DFT results

Task: estimate the WC result for the (0001) surface of GaAlO3 in R-3 (4.5 Å film) (remark: doubtful: it includes the strain energy of another functional's geometry).
Answer: surface energy per unit area 1.63 J/m2

Q: What does DFT (PBEsol) give for rhombohedral C1 Hf1 N4 Zr4 in R3m?
A: The lattice parameter a is 3.232 angstrom and the unit cell dimension c is 39.50 angstrom.

Q: What does DFT-LDA give for the (11$\bar{2}$0) surface plane of trigonal Al1 Cu2 O4 Sc1 in P$\bar{3}$m1 (slab thickness = 6.0 Å)?
A: The electron affinity is 2.86 eV.

Task: estimate the DFT (PBEsol) result for tetragonal C1 N2 Ti3 in I4/mmm.
Answer: heat of formation -1.64 eV atom⁻¹

Task: estimate the HSE06 hybrid DFT result for tetragonal Al1 Br2 Cl4 Cs2 In1 in I4/mmm (remark: doubtful: it includes the strain energy of another functional's geometry).
Answer: mixing energy relative to Cs$_{2}$InAlBr$_{6}$ and Cs$_{2}$InAlCl$_{6}$ in the Fm$\bar{3}$m structure 0.992 meV/atom

Q: What does PBEsol+U give for cubic Cr1 Cs1 F6 K1 Rb1 in F$\bar{4}$3m (remark: doubtful)?
A: The CBM effective mass is 2.78 m₀.

Task: estimate the DFT (PBEsol) result for a neutral Cu-site vacancy ($\mathrm{V_{Cu}}$) in hexagonal Cu1 Sb1 Sr1 in P6$_{3}$/mmc (24-atom simulation cell).
Answer: average nearest-neighbor outward relaxation at the defect site -0.022 angstrom and displacement d$_{max}$ of the most displaced host atom 0.036 angstrom

Task: estimate the DFT (PBE) result for orthorhombic Ge1 O8 Si1 Sn2 in Imm2.
Answer: mixing energy relative to SnGeO$_{4}$ and SnSiO$_{4}$ in the I41md structure 2.824 meV/atom

Q: What does DFT (PBEsol) give for a neutral O interstitial defect ($\mathrm{O_{i}}$) in rhombohedral Al2 C1 S1 in R3m (28-atom supercell, referenced to the pure elements)?
A: The formation enthalpy is -1.49 eV.

Q: What does DFT (PBEsol) give for orthorhombic C3 Si1 in Imm2?
A: The G$_{H}$ is 261.4 GPa, the polycrystalline Young's modulus (Hill) is 601.5 GPa, the mixing energy relative to Si and C in the P63/mmc structure is 327.0 meV/atom, the ν$_{VRH}$ is 0.151, the Vickers hardness H$_{V}$ from an empirical formula is 39.47 GPa and the polycrystalline longitudinal sound velocity is 13.87 km s⁻¹.

Q: What does HSE06@PBE give for monoclinic S4 Se2 W3 in Cm?
A: The calculated minimum direct energy gap is 2.027 eV.

Q: What does DFT (PBEsol) give for a neutral Li interstitial defect ($\mathrm{Li_{i}}$) in rhombohedral Ba2 La1 O6 Ta1 in R$\bar{3}$ (30-atom simulation cell)?
A: The displacement d$_{max}$ of the most displaced host atom is 0.552 angstrom.